formula  system  functional  remark  highest occupied level of the slab's upper half (relative to vacuum) [eV]  lowest unoccupied level of the slab's upper half (relative to vacuum) [eV]
alpha-Al2O3 (0001) bearing 15.3 bridging OH per nm², with 10.2 OH per nm² replaced by Br  1.37 nm² supercell  r²SCAN+rVV10  a rebuilt layer, which a real surface needn't reach  -7.28  -2.54
fluorinated MgO(111) (13.1 nm⁻² bridging F) after adsorption of 6.6 nm⁻² HF  0.92 nm² supercell  HSE06//r²SCAN+rVV10  a rebuilt layer, which a real surface needn't reach  -8.43  -1.85
tetragonal SrTiO3(001) with TiO2 termination, initially bare, after exchange of 5.0 O/nm², each for 2 F  1.21 nm² supercell  HSE06//r²SCAN+rVV10  a rebuilt layer, which a real surface needn't reach; the slab may be too thin  -7.98  -4.31
bare 2×2-reconstructed Si(111) containing adatoms and rest atoms, following iodine adsorption to 10.4 × 10¹⁴ cm⁻²  1.53 nm² supercell  HSE06//r²SCAN+rVV10  a rebuilt layer, which a real surface needn't reach; r2SCAN+rVV10 missed its lab check on level shifts  -5.31  -4.76